Calculated properties

Compound & Case & Theory & Remark & Energy of mixing from In3GaSe4 and In3GaTe4 as such sheets [meV/atom] \\
\hline
In3GaTe3Se & sheet & vdW-DF-cx & doubtful: it includes the strain energy of another functional's geometry & 20.58 \\